{"formula": "cubic perovskite SnPbO3", "case": "[001] axis strained uniaxially by -2%", "xc": "GGA-PBEsol", "remark": "doubtful", "orientationally averaged effective hole mass (harmonic average) [m_e]": 1.367}
{"formula": "monoclinic ordered Hf0.5Ti0.5I4", "sg": "P2", "case": "[100] axis strained uniaxially by -0.5%", "xc": "GGA-PBE", "orientationally averaged effective hole mass (harmonic average) [m_e]": 0.596}
{"formula": "tetragonal TiHfMg2O6", "sg": "I4/m", "xc": "GGA-PBEsol", "remark": "doubtful", "orientationally averaged effective hole mass (harmonic average) [m_e]": 0.693}
{"formula": "tetragonal CdSnO2", "sg": "P4mm", "xc": "GGA-PBEsol", "orientationally averaged effective hole mass (harmonic average) [m_e]": 0.685}
{"formula": "hexagonal ordered W0.25Mo0.75S2", "sg": "P-6m2", "xc": "GFN1-xTB (tight binding)", "remark": "doubtful: it relaxed to a cell whose proportions differ from the given one's by over 8%", "orientationally averaged effective hole mass (harmonic average) [m_e]": 0.862, "modulus of rigidity (Hill average) [GPa]": 27.15, "E_VRH [GPa]": 70.10, "elastic constant C11 [GPa]": 163.1, "elastic constant C12 [GPa]": 41.52}
{"formula": "Mo2S3Se", "sg": "P3m1", "case": "+3% biaxial strain in the (0001) plane, other dimensions held", "xc": "GFN1-xTB (tight binding)", "remark": "doubtful: it relaxed to a cell whose proportions differ from the given one's by over 8%", "orientationally averaged effective hole mass (harmonic average) [m_e]": 1.278, "energy relative to the unstrained structure [meV/atom]": 17.85, "avg. in-plane stress (+ = tension) [GPa]": 4.888}
{"formula": "tetragonal ordered Zr0.5Ti0.5O2", "sg": "P-4m2", "xc": "GGA-PBE", "remark": "doubtful", "orientationally averaged effective hole mass (harmonic average) [m_e]": 1.563}
{"formula": "ZrGeO4", "sg": "Pmn21", "case": "+1.5% biaxial strain in the (100) plane", "xc": "MS2", "orientationally averaged effective hole mass (harmonic average) [m_e]": 1.891, "energy relative to the unstrained structure [meV/atom]": 5.387, "avg. in-plane stress (+ = tension) [GPa]": 5.314}
{"formula": "tetragonal Ti2AuScO6", "sg": "I-42m", "xc": "mBJ", "orientationally averaged effective hole mass (harmonic average) [m_e]": 1.361}
{"formula": "tetragonal SiO2", "sg": "I4/mmm", "xc": "GGA-PBE", "remark": "doubtful", "orientationally averaged effective hole mass (harmonic average) [m_e]": 1.749}
{"formula": "trigonal TiO2", "sg": "P3121", "case": "[0001] axis strained uniaxially by +1%", "xc": "GGA-PBE", "remark": "doubtful", "orientationally averaged effective hole mass (harmonic average) [m_e]": 1.702, "experiment": "unstrained TiO2 (anatase, I41/amd): hole mass = 0.8 m_e"}
{"formula": "In3Ga2P4As", "sg": "R3m", "case": "at 4 GPa", "xc": "GGA-PBEsol", "orientationally averaged effective hole mass (harmonic average) [m_e]": 0.148}